We ran DFT-HSE06 on the (10-14) surface of calcite-type ScBO3 in R-3c (ending in O over ScBO, from the bulk band edges) and found that its CBM depth below vacuum is 2.13 eV.
We ran DD-RSH-CAM on the Mg_{Y} defect in yttrium scandate in Pnma, No. 62 and found that its (-/+) level relative to the valence band maximum is 1.59 eV and its (-/+) level's depth below the conduction band minimum is 6.14 eV.
We ran DFT-r2SCAN on an intermetallic Ti₂Pt₂GaBi(112) slab in I-42d, No. 122 (Ti termination above Ti and Pt, from the bulk band edges) and found that its CBM depth below vacuum is 2.99 eV.
When the (103) facet of copper magnesium tin telluride Cu₂MgSnTe₄ in I-4, No. 82 (Cu termination above Te and Mg, from the bulk band edges) is calculated with r2SCAN+rVV10, the ionisation energy is 5.16 eV.
We ran DFT-r2SCAN on an intermetallic Y₃Ag₂Zn₉(001) slab in Immm, No. 71 (Y termination above 2 Zn) and found that its outward relaxation of surface Y atoms relative to the slab center is -0.10 Å.
When the Ce_{Cd} defect in Cd₂OSe in I-42d, No. 122 is calculated with r2SCAN with HSE06 band edges (remark: further charges may be stable), the ZPL for capture of a valence-band hole (initial charge state +1) is 0.42 eV, the Franck–Condon shift for hole capture at charge +1 is 0.26 eV, the ⟨ħω⟩ (h⁺ capture, initial q = +1) is 43 meV, the lower bound on the electron–phonon coupling strength (Huang–Rhys S) for hole capture at defect charge +1 is 5.9 and the classical barrier for nonradiative hole capture in charge state +1 is 0.03 eV.
When the random-alloy phase of Pt(Se₁₋ₓSₓ)₂ (x = 0.6285) in P-3m1, No. 164 is calculated with DFT-HSE06, the band gap from the valence band maximum to the conduction band edge near k = (0.28, 0.33, 0.05) is 1.00 eV and the band gap from the valence band maximum to the conduction band edge near k = (0.11, 0.17, 0.45) is 1.07 eV.
When the (110) surface of MgIrPdSn in F-43m (ending in MgIrPdSn over MgIrPdSn) is calculated with DFT-r2SCAN, the outward relaxation of surface Mg atoms relative to the slab center is 0.11 Å, the outward relaxation of surface Ir atoms relative to the slab center is -0.22 Å, the outward relaxation of surface Pd atoms relative to the slab center is -0.17 Å and the outward relaxation of surface Sn atoms relative to the slab center is 0.12 Å.
When a BaNi₂(AsO₄)₂(0001) slab in R-3, No. 148 (a half-occupied layer of Ba termination above O) is calculated with r2SCAN+U, the μ_loc (topmost Ni atoms) is 1.71 μ_B.
When a C₈H₁₄N₂O₉Sr(20-1) slab in C2/c, No. 15 (O (out of H₂O) termination above C, C, H₂O, HO₂, C, H, N, HO, C, SrC₂H₄O, C, HO, N, H, C, HO₂, H₂O, C, C, H₂O and HO₂, from the bulk band edges) is calculated with r2SCAN+rVV10, the ionisation energy is 6.74 eV.
We ran r2SCAN+rVV10 on the neutral V_{Hg} defect in ordered Mg₀.₂Hg₀.₄Cd₀.₄Se in I-4m2, No. 119 (mercury-rich environment) and found that its ΔM_net is 0.0 μ_B.
We ran r2SCAN with HSE06 band edges on interstitial O in anhydrite (CaSO4) in Cmcm (in the growth that favours it most) and found that its defect formation energy with EF halfway between the VBM and CBM is 2.92 eV.
When the (10-1) surface of La2SiO5 in P21/c (ending in O over 2 O) is calculated with DFT-r2SCAN, the surface energy is 0.77 J/m².
When the (11-23) facet of calcium bismuth oxide Ca₃BiO₆ in R-3, No. 148 (Bi termination above O and, on the other side, O termination above O, O, O and Ca₂O₂) is calculated with DFT-r2SCAN, the mean specific surface energy is 0.58 J/m² and the mean surface stress (fxx + fyy)/2 (tension positive) is 0.7 N/m.
We ran DFT-r2SCAN on the (11-20) surface of YMgPd in P-62m (ending in half a plane of Mg over 2 Y and, on the other side, ending in half a plane of Mg over 2 Mg) and found that its mean specific surface energy is 1.13 J/m² and its mean surface stress (fxx + fyy)/2 (tension positive) is 1.3 N/m.
We ran r2SCAN with HSE06 band edges on the Cl_{O} defect in scheelite-type potassium pertechnetate and found that its full width at half maximum of the emission band at room temperature for hole capture at charge 0 is 0.62 eV.